DFT results

Nb3S2 [I4/mmm] by PBEsol+DMFT → largest screened d-shell local moment in the paramagnetic phase 0.093 Bohr magnetons, maximum equal-time d-shell moment 1.693 Bohr magnetons, effective mass enhancement 1.097